the potassium bismuth sulfide KBi5S8 (space group Cm, monoclinic) was studied in DFT-HSE06, where its ΔHf equals -0.46 eV atom⁻¹. the calcium zinc oxide Ca4ZnO5 (space group C2/m, monoclinic) was studied in DFT-r2SCAN, where its ΔHf equals -2.84 eV atom⁻¹. the lithium nickel manganese oxide LiNiMnO4 (space group Imma, orthorhombic) was studied in r2SCAN+U, where its ΔHf equals -1.71 eV atom⁻¹. Within DFT-r2SCAN, Au7CdAl2 intermetallic (space group I4/mmm, tetragonal) is found to have a ΔHf of -0.25 eV atom⁻¹. CuGePSe (space group Pca21) was studied in DFT-r2SCAN, where its ΔHf equals -0.22 eV atom⁻¹. Within HSEsol, the lead zirconium oxide PbZrO4 (space group I41/a, tetragonal) is found to have a ΔHf of -2.21 eV atom⁻¹. RbHSeO3 (space group P-1) was studied in DFT-r2SCAN, where its ΔHf equals -1.28 eV atom⁻¹. Within DFT-r2SCAN, A15 V3Ir (space group Pm-3n) is found to have a ΔHf of -0.56 eV atom⁻¹. the copper rhodium telluride CuRhTe4 (space group P2/m, monoclinic) was studied in r2SCAN0, where its ΔHf equals -0.37 eV atom⁻¹. α-Cr (non-spin-polarized) was studied in DFT-r2SCAN, where its ΔHf equals 0.26 eV atom⁻¹. Within DFT-r2SCAN, ordered Ba0.75Ca0.25O (space group Amm2, orthorhombic) is found to have a ΔHf of -2.77 eV atom⁻¹. Within DFT-r2SCAN, the chromium phosphide CrP4 (space group C2/c, monoclinic) is found to have a ΔHf of -0.32 eV atom⁻¹. Within DFT-r2SCAN, NdCo2Ga5 intermetallic (space group Immm, orthorhombic) is found to have a ΔHf of -0.39 eV atom⁻¹. Within DFT-r2SCAN, Sc3Fe8Al intermetallic (space group P3m1, trigonal) is found to have a ΔHf of -0.14 eV atom⁻¹. Within DFT-r2SCAN, the lithium osmium nitride Li6OsN4 (space group P42/nmc, tetragonal) (non-spin-polarized) is found to have a ΔHf of -0.51 eV atom⁻¹. Ba2YFe3O8 (space group P4/mmm) was studied in DFT-r2SCAN, where its ΔHf equals -2.54 eV atom⁻¹. AlSiTe3 (space group R-3, rhombohedral) was studied in DFT-r2SCAN, where its ΔHf equals -0.34 eV atom⁻¹. the lithium lead chloride LiPbCl3 (space group R3c, rhombohedral) was studied in r2SCAN+rVV10, where its ΔHf equals -1.69 eV atom⁻¹. HgInPSe (space group R3m) was studied in DFT-r2SCAN, where its ΔHf equals -0.33 eV atom⁻¹. Within r2SCAN+U, the cerium manganese tin oxide CeMn2SnO6 (space group R3, rhombohedral) is found to have a ΔHf of -2.44 eV atom⁻¹. the potassium magnesium phosphide KMgP (space group P4/nmm, tetragonal) was studied in r2SCAN+rVV10, where its ΔHf equals -0.82 eV atom⁻¹. Within DFT-r2SCAN, LaNbSi (space group P4/nmm) is found to have a ΔHf of -0.61 eV atom⁻¹. GeSb4Se4 (space group P-3m1, trigonal) was studied in optB86b-vdW, where its ΔHf equals -0.19 eV atom⁻¹. FeSiB (space group Pnnm, orthorhombic) was studied in DFT-r2SCAN, where its ΔHf equals 0.04 eV atom⁻¹. Within DFT-r2SCAN, filled skutterudite LaFe4As12 is found to have a ΔHf of -0.33 eV atom⁻¹. Within DFT-HSE06, Sc4SiN3 (space group C2/m, monoclinic) is found to have a ΔHf of -1.66 eV atom⁻¹. the yttrium rhodium germanide YRh4Ge6 (space group I-42m, tetragonal) was studied in DFT-r2SCAN, where its ΔHf equals -0.60 eV atom⁻¹. Within DFT-r2SCAN, the zirconium iron germanide ZrFe6Ge4 (space group R-3m, rhombohedral) is found to have a ΔHf of -0.22 eV atom⁻¹. Within DFT-r2SCAN, C14 Laves phase TiFe2 is found to have a ΔHf of -0.21 eV atom⁻¹. Measurements on TiFe2 (P63/mmc) find a formation enthalpy of -87.4 kJ/mol. the sodium bismuth selenide NaBiSe2 (space group R-3m, rhombohedral) was studied in r2SCAN+rVV10, where its ΔHf equals -0.86 eV atom⁻¹. the calcium chromium niobium oxide Ca2CrNbO6 (space group P21/c, monoclinic) was studied in DFT-r2SCAN, where its ΔHf equals -3.08 eV atom⁻¹. Cs2Li2GeO4 (space group P-1, triclinic) was studied in DFT-r2SCAN, where its ΔHf equals -1.98 eV atom⁻¹.